Relaxed structures from a DFT study of an O vacancy near the interface of SiO2 on Si0.75Ge0.25(001) strained to Si

They can include metastable forms and reference structures, such as a clean host or a free molecule. Learned potentials proposed many of the starting structures, and made any amorphous part.

A reaction's end (Ge20H7O68Si113, charge +1), relaxed in r2SCAN:
208
Lattice="10.8886 0 0 0 10.8886 0 0.5327 0.1803 30.2467" pbc="T T T"
O 2.828 8.204 0.136
O 8.339 2.717 0.231
Si 4.401 4.132 0.609
Si 1.667 7.114 0.587
Si 3.951 9.323 0.62
Si 1.303 1.284 0.697
Si 7.258 1.576 0.745
Si 9.153 9.118 0.736
Si 9.454 3.791 0.813
Si 7.465 7.389 0.755
Si 2.819 5.424 1.838
Si 5.592 8.209 1.939
Si 2.842 0.043 1.964
Si 5.683 2.78 2.028
Si 8.334 5.53 1.958
Si 0.104 8.213 1.959
Si 8.294 10.859 2.085
Si 0.059 2.617 2.155
Si 4.228 1.409 3.318
Si 1.51 4.074 3.311
Si 4.213 6.779 3.255
Si 1.481 9.558 3.338
Si 7.005 4.153 3.383
Si 9.711 6.811 3.371
Si 6.862 9.556 3.406
Si 9.624 1.286 3.504
Si 2.884 2.761 4.707
Ge 5.542 5.445 4.739
Si 2.878 8.173 4.652
Si 8.305 8.188 4.71
Si 8.317 2.757 4.771
Ge 0.148 5.411 4.758
Ge 0.13 10.825 4.833
Ge 5.516 10.913 4.789
Ge 1.545 6.832 6.131
Ge 6.952 6.836 6.147
Si 4.162 9.498 6.143
Ge 1.527 1.393 6.15
Ge 6.942 1.409 6.176
Si 4.2 4.076 6.156
Si 9.668 4.056 6.178
Si 9.62 9.478 6.189
Si 2.877 5.441 7.545
Si 8.309 5.423 7.526
Si 11.011 8.15 7.534
Si 5.548 8.185 7.535
Si 2.848 10.868 7.537
Si 11.019 2.718 7.561
Si 5.556 2.752 7.553
Si 8.3 10.881 7.55
Si 4.192 1.373 8.877
Si 9.644 1.361 8.929
Si 1.521 4.06 8.899
Si 6.956 4.074 8.911
Si 4.208 6.82 8.925
Si 9.659 6.784 8.887
Si 1.481 9.507 8.899
Si 6.924 9.526 8.901
Si 8.301 8.151 10.231
Si 2.886 2.727 10.281
Si 8.304 2.734 10.309
Ge 5.577 5.422 10.31
Ge 11.008 5.391 10.279
Si 2.848 8.189 10.293
Ge 10.996 10.847 10.315
Ge 5.529 10.898 10.277
Ge 1.538 1.359 11.697
Ge 6.896 1.394 11.721
Si 4.222 4.045 11.717
Si 9.665 4.053 11.719
Ge 1.509 6.774 11.696
Ge 6.986 6.817 11.712
Si 9.596 9.455 11.67
Si 4.17 9.556 11.695
Si 10.925 8.077 13.043
Si 5.562 8.223 13.009
Si 8.222 10.802 13.017
Si 11.045 2.708 13.069
Si 2.915 5.414 13.088
Si 8.343 5.416 13.117
Si 5.535 2.747 13.191
Si 2.861 10.886 13.153
Si 9.612 1.272 14.27
Si 1.424 9.408 14.331
Si 1.56 4.047 14.438
Si 4.278 6.874 14.386
Si 6.988 4.105 14.514
Si 6.866 9.506 14.466
Si 4.181 1.384 14.606
Si 9.63 6.78 14.555
Si 10.899 10.724 15.595
Si 8.374 2.626 15.726
Si 2.808 8.129 15.722
Ge 5.773 5.706 15.848
Ge 11.097 5.395 15.862
Si 8.23 8.199 15.873
Si 3.027 2.953 15.976
Ge 5.569 10.872 15.974
O 1.095 0.84 16.316
Si 10.086 3.584 16.997
Si 4.223 4.58 17.102
Si 9.421 9.737 17.121
Si 7.306 1.132 17.179
Si 1.839 6.554 17.155
Si 3.946 9.539 17.177
Si 0.816 1.973 17.439
O 2.321 2.595 17.478
Ge 6.904 7.104 17.595
O 3.073 5.609 17.707
O 8.383 10.889 17.698
H 3.023 10.451 17.91
H 9.692 3.916 18.379
O 5.061 3.99 18.379
O 10.027 8.963 18.443
O 6.799 1.964 18.501
O 1.177 7.238 18.485
O 11.19 1.177 18.755
Si 5.272 8.449 18.759
Si 6.357 3.39 19.122
O 9.669 6.389 19.148
O 7.611 4.425 19.181
Si 10.678 7.672 19.18
Si 8.104 5.974 19.387
O 5.973 9.797 19.514
Si 10.919 1.249 20.334
O 5.872 3.119 20.63
O 9.33 1.212 20.718
O 11.041 8.14 20.694
O 0.677 2.623 20.854
Si 5.703 10.536 20.896
O 4.636 0.823 21.022
O 7.931 6.269 20.993
Si 4.617 7.592 20.976
O 0.694 10.796 20.976
O 3.26 3.005 21.207
O 3.114 7.217 21.437
Si 4.712 2.402 21.472
O 1.606 4.992 21.574
Si 10.92 9.462 21.618
O 7.044 10.953 21.621
O 4.897 9.232 21.734
Si 1.775 3.374 21.754
Si 8.625 0.305 21.864
O 5.609 6.715 21.885
O 9.337 9.743 21.866
Si 7.059 6.116 22.347
Si 2.397 6.111 22.423
H 4.507 9.402 22.605
O 6.932 4.581 22.847
O 5.186 2.541 23.01
O 0.772 9.236 23.031
O 8.766 1.021 23.287
O 1.524 2.86 23.258
O 3.557 5.341 23.251
O 1.464 6.807 23.523
O 7.61 7.002 23.586
Si 6.182 3.53 23.84
H 1.919 3.306 24.016
Si 0.658 8.063 24.141
O 10.018 7.635 24.337
Si 8.098 1.254 24.738
O 7.207 2.605 24.668
Si 3.904 5.181 24.825
O 5.303 4.387 24.888
Si 8.569 7.228 24.889
O 7.18 10.843 25.111
O 2.69 4.3 25.455
O 4.045 6.64 25.488
O 1.284 8.551 25.529
O 8.689 5.84 25.724
O 9.317 1.467 25.767
O 8.017 8.432 25.832
O 5.474 8.844 25.888
H 2.738 10.573 25.948
Si 6.911 9.59 26.123
O 0.758 2.743 26.356
Si 4.556 7.697 26.612
Si 2.102 9.434 26.622
Si 2.038 3.631 26.792
Si 10.168 2.279 26.876
O 9.354 3.649 27.2
Si 8.973 5.23 27.207
O 3.262 8.452 27.229
O 3.155 2.688 27.471
O 5.341 4.174 27.621
O 6.931 10.209 27.62
O 5.403 6.856 27.71
O 1.085 9.986 27.748
O 1.647 4.831 27.787
O 5.363 1.462 27.95
O 10.204 6.071 27.872
O 10.382 1.234 28.099
O 7.62 5.421 28.058
Si 4.584 2.856 28.209
Si 6.033 5.48 28.313
Si 6.159 0.256 28.705
Si 0.587 5.57 28.761
Si 11.032 10.795 28.793
O 9.918 9.779 29.399
O 1.386 6.769 29.491
O 5.121 10.205 29.519
H 7.709 7.345 29.566
O 7.233 0.964 29.671
O 4.405 3.163 29.79
O 10.904 4.489 29.807
H 2.359 2.404 29.947
O 5.751 5.404 29.911
O 0.99 0.344 30.089

A reaction's end (Ge20H7O68Si113, charge +1), relaxed in HSE06:
208
Lattice="10.8886 0 0 0 10.8886 0 0.5327 0.1803 30.2467" pbc="T T T"
O 2.828 8.194 0.179
O 8.331 2.715 0.275
Si 4.413 4.126 0.641
Si 1.672 7.099 0.615
Si 1.294 1.272 0.72
Si 3.947 9.316 0.651
Si 7.256 1.569 0.776
Si 7.468 7.381 0.786
Si 9.158 9.109 0.764
Si 9.449 3.78 0.855
Si 2.83 5.421 1.863
Si 2.829 0.031 1.987
Si 8.33 5.525 1.987
Si 0.105 8.201 1.979
Si 5.593 8.204 1.959
Si 5.683 2.77 2.057
Si 8.298 10.853 2.105
Si 0.06 2.606 2.183
Si 4.217 1.405 3.329
Si 1.514 4.07 3.322
Si 4.214 6.78 3.272
Si 7.002 4.15 3.403
Si 9.708 6.808 3.386
Si 1.476 9.549 3.356
Si 6.862 9.553 3.416
Si 9.621 1.281 3.524
Si 2.883 2.762 4.714
Ge 5.54 5.447 4.749
Si 2.879 8.173 4.661
Si 8.305 8.19 4.714
Si 8.317 2.758 4.78
Ge 0.15 5.409 4.762
Ge 0.128 10.82 4.845
Ge 5.513 10.913 4.791
Ge 1.543 6.834 6.132
Ge 6.95 6.842 6.148
Si 4.159 9.502 6.143
Ge 1.524 1.397 6.152
Ge 6.936 1.412 6.175
Si 4.195 4.08 6.159
Si 9.667 4.06 6.179
Si 9.613 9.479 6.194
Si 5.553 2.76 7.547
Si 2.874 5.447 7.541
Si 8.309 5.43 7.519
Si 5.545 8.196 7.527
Si 11.008 8.155 7.528
Si 2.849 10.874 7.531
Si 8.296 10.888 7.544
Si 11.017 2.727 7.556
Si 4.188 1.386 8.865
Si 9.638 1.373 8.913
Si 1.517 4.07 8.888
Si 6.954 4.083 8.895
Si 4.205 6.833 8.908
Si 9.654 6.794 8.875
Si 1.479 9.515 8.882
Si 6.918 9.537 8.888
Si 8.296 8.165 10.207
Si 2.884 2.742 10.262
Si 8.301 2.747 10.288
Ge 5.575 5.438 10.283
Ge 11.005 5.406 10.262
Si 2.847 8.203 10.269
Ge 5.527 10.915 10.261
Ge 10.995 10.86 10.288
Si 9.592 9.473 11.634
Ge 1.532 1.376 11.668
Ge 6.891 1.417 11.701
Si 4.217 4.069 11.687
Si 9.657 4.067 11.694
Ge 1.51 6.793 11.67
Ge 6.979 6.833 11.684
Si 4.159 9.576 11.669
Si 11.039 2.725 13.035
Si 10.924 8.105 12.998
Si 5.55 8.242 12.971
Si 8.23 10.823 12.981
Si 2.91 5.431 13.06
Si 8.335 5.433 13.082
Si 2.853 10.906 13.123
Si 5.531 2.782 13.156
Si 9.612 1.296 14.239
Si 4.262 6.904 14.348
Si 1.4 9.444 14.297
Si 1.553 4.058 14.398
Si 6.87 9.52 14.407
Si 6.978 4.136 14.483
Si 9.639 6.797 14.49
Si 4.16 1.429 14.553
Si 10.887 10.76 15.579
Si 8.377 2.658 15.678
Si 2.773 8.149 15.672
Ge 11.09 5.411 15.803
Ge 5.748 5.737 15.81
Si 8.257 8.221 15.789
Si 3.006 2.978 15.949
Ge 5.596 10.934 15.88
O 1.067 0.859 16.333
Si 10.075 3.618 16.961
Si 3.881 9.663 17.033
Si 7.311 1.18 17.136
Si 4.198 4.609 17.074
Si 1.808 6.573 17.118
Si 9.403 9.756 17.079
Si 0.797 2.005 17.445
O 2.302 2.624 17.445
Ge 6.953 7.119 17.508
O 8.351 10.9 17.639
O 3.045 5.638 17.655
H 3.037 10.569 17.848
O 5.035 4.018 18.339
H 9.637 3.991 18.317
O 6.794 2.026 18.432
O 1.107 7.231 18.429
Si 5.443 8.727 18.399
O 9.982 8.961 18.391
O 11.173 1.244 18.775
Si 6.319 3.418 19.1
O 7.557 4.477 19.156
O 9.601 6.427 19.185
Si 10.636 7.69 19.159
Si 8.042 6.012 19.412
O 5.942 9.831 19.472
H 4.784 7.594 19.856
Si 10.904 1.263 20.362
O 5.83 3.128 20.592
O 11.042 8.168 20.644
O 9.318 1.203 20.737
O 0.659 2.625 20.904
O 4.649 0.81 20.984
O 7.785 6.315 20.991
Si 5.637 10.439 20.956
O 0.69 10.801 20.961
O 3.247 2.979 21.238
Si 4.573 7.685 21.398
Si 4.707 2.365 21.457
O 1.587 4.973 21.642
O 3.055 7.239 21.64
Si 10.927 9.464 21.605
O 7.037 10.889 21.566
O 4.902 9.221 21.744
Si 1.774 3.354 21.804
Si 8.592 0.267 21.854
O 9.347 9.728 21.851
O 5.568 6.699 22.151
Si 7.055 6.109 22.43
Si 2.332 6.083 22.543
O 6.973 4.558 22.877
O 5.214 2.528 22.981
O 0.78 9.196 23
O 8.72 0.965 23.288
O 1.525 2.825 23.3
O 3.49 5.296 23.342
O 1.363 6.75 23.628
O 7.719 6.969 23.616
Si 6.192 3.498 23.839
H 1.944 3.243 24.058
Si 0.668 8.1 24.179
O 10.029 7.758 24.476
Si 8.087 1.216 24.747
O 7.196 2.564 24.677
O 5.311 4.349 24.89
Si 3.908 5.135 24.89
Si 8.6 7.237 24.956
O 7.186 10.814 25.166
O 2.717 4.238 25.53
O 1.369 8.653 25.498
O 4.061 6.584 25.561
O 9.322 1.463 25.749
O 8.749 5.838 25.763
O 7.969 8.391 25.903
O 5.451 8.829 25.958
H 2.831 10.624 26.1
Si 6.885 9.57 26.171
O 0.759 2.705 26.397
Si 4.546 7.67 26.663
Si 2.145 9.459 26.668
Si 2.031 3.589 26.849
Si 10.158 2.25 26.88
O 9.361 3.626 27.221
Si 8.982 5.206 27.239
O 3.246 8.413 27.276
O 3.133 2.654 27.556
O 5.315 4.163 27.659
O 6.915 10.2 27.665
O 1.626 4.796 27.826
O 5.395 6.84 27.77
O 1.083 9.965 27.778
O 10.192 6.041 27.942
O 5.363 1.461 27.998
O 10.348 1.193 28.096
O 7.61 5.391 28.06
Si 4.574 2.844 28.258
Si 6.03 5.46 28.341
Si 6.152 0.25 28.743
Si 0.586 5.544 28.807
Si 11.023 10.779 28.804
O 9.925 9.761 29.433
O 1.395 6.737 29.531
H 7.722 7.322 29.6
O 5.114 10.211 29.566
O 7.224 0.954 29.714
O 4.405 3.158 29.837
O 10.916 4.474 29.869
O 5.777 5.378 29.944
H 2.382 2.399 30
O 0.971 0.362 30.096

A reaction's end (Ge20H7O68Si113, charge +1), relaxed in HSE06:
208
Lattice="10.8886 0 0 0 10.8886 0 0.5327 0.1803 30.2467" pbc="T T T"
O 2.83 8.202 0.162
O 8.334 2.724 0.267
Si 4.413 4.139 0.635
Si 1.67 7.11 0.606
Si 3.949 9.324 0.641
Si 1.303 1.286 0.717
Si 7.257 1.581 0.775
Si 9.453 3.795 0.837
Si 7.475 7.395 0.788
Si 9.161 9.128 0.761
Si 2.831 5.433 1.86
Si 2.832 0.036 1.984
Si 8.337 5.534 1.985
Si 0.108 8.212 1.975
Si 5.596 8.214 1.957
Si 5.683 2.78 2.055
Si 8.298 10.865 2.107
Si 0.064 2.622 2.173
Si 4.222 1.408 3.332
Si 1.519 4.078 3.323
Si 4.219 6.787 3.273
Si 7.007 4.156 3.402
Si 9.715 6.815 3.388
Si 1.482 9.553 3.358
Si 6.866 9.559 3.42
Si 9.628 1.294 3.52
Si 2.888 2.765 4.718
Si 2.884 8.176 4.667
Si 8.31 8.194 4.72
Ge 5.517 0.028 4.799
Si 8.322 2.763 4.783
Ge 0.155 5.415 4.768
Ge 5.545 5.451 4.753
Ge 0.133 10.828 4.846
Ge 1.552 6.835 6.143
Ge 1.531 1.398 6.16
Ge 6.945 1.413 6.184
Si 4.204 4.08 6.167
Si 9.674 4.061 6.187
Ge 6.957 6.842 6.157
Si 4.166 9.502 6.154
Si 9.622 9.481 6.2
Si 8.316 5.428 7.532
Si 5.552 8.192 7.542
Si 11.016 8.155 7.54
Si 2.855 10.872 7.544
Si 0.134 2.725 7.568
Si 5.561 2.759 7.559
Si 2.883 5.444 7.553
Si 8.304 10.886 7.557
Si 4.198 1.379 8.879
Si 9.648 1.368 8.931
Si 1.527 4.064 8.902
Si 6.963 4.079 8.912
Si 4.213 6.827 8.928
Si 9.664 6.79 8.888
Si 1.488 9.511 8.901
Si 6.93 9.531 8.904
Si 8.308 8.157 10.228
Si 2.893 2.732 10.278
Si 8.309 2.74 10.309
Ge 5.584 5.429 10.307
Ge 11.016 5.4 10.278
Si 2.856 8.196 10.293
Ge 5.536 10.905 10.278
Ge 11.002 10.854 10.312
Ge 1.548 1.364 11.693
Ge 6.901 1.403 11.723
Si 4.228 4.051 11.709
Si 9.671 4.06 11.714
Ge 1.517 6.784 11.696
Ge 6.991 6.825 11.709
Si 9.602 9.461 11.662
Si 4.176 9.564 11.694
Si 10.933 8.094 13.035
Si 5.568 8.233 13.005
Si 8.232 10.805 13.01
Si 11.053 2.715 13.057
Si 2.925 5.42 13.08
Si 8.349 5.423 13.108
Si 5.535 2.757 13.185
Si 2.871 10.893 13.15
Si 9.627 1.276 14.254
Si 1.433 9.42 14.328
Si 1.569 4.05 14.422
Si 4.284 6.88 14.374
Si 6.992 4.112 14.499
Si 9.634 6.795 14.534
Si 6.875 9.514 14.458
Si 4.185 1.392 14.6
Si 10.906 10.736 15.59
Si 8.377 2.624 15.694
Si 2.817 8.135 15.709
Ge 11.098 5.403 15.827
Ge 5.784 5.718 15.835
Si 8.236 8.201 15.86
Si 3.023 2.958 15.968
Ge 5.578 10.881 15.962
O 1.077 0.847 16.344
Si 10.073 3.604 16.962
Si 4.232 4.583 17.082
Si 1.845 6.545 17.125
Si 9.425 9.74 17.102
Si 7.32 1.142 17.166
Si 3.958 9.542 17.157
Si 0.801 2.001 17.44
O 2.305 2.617 17.463
Ge 6.914 7.115 17.578
O 3.076 5.607 17.681
O 8.398 10.896 17.674
H 3.031 10.451 17.885
H 9.649 3.972 18.325
O 5.08 4.009 18.353
O 10.052 8.961 18.42
O 6.837 2.011 18.463
O 1.185 7.199 18.482
Si 5.302 8.493 18.743
O 11.169 1.247 18.775
Si 6.359 3.403 19.119
O 7.601 4.452 19.226
O 9.659 6.429 19.228
Si 10.693 7.681 19.164
Si 8.082 6.004 19.407
O 5.962 9.854 19.467
Si 10.876 1.274 20.348
O 5.833 3.102 20.602
O 11.202 8.178 20.649
O 9.294 1.201 20.727
H 2.337 7.556 20.807
O 0.621 2.637 20.911
Si 5.632 10.441 20.941
O 4.619 0.796 21
O 7.847 6.339 20.997
Si 4.721 7.735 21.011
O 0.683 10.83 20.971
O 3.234 2.978 21.212
Si 4.694 2.351 21.445
O 3.038 7.184 21.382
Si 10.922 9.488 21.588
O 7.009 10.904 21.609
O 1.587 4.955 21.652
O 4.888 9.192 21.712
O 9.325 9.688 21.741
Si 8.578 0.241 21.829
Si 1.767 3.32 21.791
O 5.505 6.653 21.899
Si 6.99 6.122 22.353
Si 2.34 6.049 22.532
O 6.906 4.578 22.82
O 5.162 2.535 22.981
O 0.723 9.254 23.02
O 8.777 0.882 23.285
O 1.54 2.813 23.295
O 3.558 5.393 23.311
O 1.415 6.847 23.532
O 7.553 6.986 23.602
Si 6.178 3.5 23.797
H 1.983 3.21 24.05
Si 0.596 8.11 24.15
O 9.964 7.661 24.312
O 7.232 2.574 24.577
Si 8.107 1.219 24.712
O 5.313 4.34 24.876
Si 3.936 5.16 24.882
Si 8.526 7.235 24.889
O 7.173 10.851 25.159
O 2.706 4.283 25.478
O 1.222 8.586 25.532
O 4.089 6.602 25.552
O 9.329 1.489 25.724
O 8.697 5.858 25.728
O 7.984 8.433 25.838
O 5.456 8.852 25.967
H 2.729 10.571 25.959
Si 6.891 9.598 26.157
O 0.76 2.742 26.372
Si 2.076 9.439 26.627
Si 4.544 7.697 26.662
Si 2.035 3.627 26.817
Si 10.157 2.281 26.859
O 9.348 3.654 27.183
Si 8.969 5.235 27.207
O 3.212 8.425 27.221
O 3.15 2.696 27.507
O 5.33 4.188 27.644
O 6.929 10.22 27.654
O 1.632 4.831 27.796
O 5.376 6.867 27.78
O 1.07 9.993 27.757
O 10.197 6.063 27.89
O 5.361 1.476 27.988
O 7.609 5.432 28.045
O 10.349 1.224 28.074
Si 4.582 2.869 28.239
Si 6.03 5.487 28.341
Si 6.155 0.266 28.735
Si 0.579 5.566 28.78
Si 11.017 10.809 28.794
O 9.922 9.791 29.427
O 1.387 6.752 29.518
O 5.117 10.216 29.549
H 7.73 7.337 29.6
O 7.223 0.971 29.707
O 4.402 3.184 29.814
O 10.895 4.491 29.828
O 5.783 5.391 29.94
H 2.401 2.411 30
O 0.978 0.39 30.073
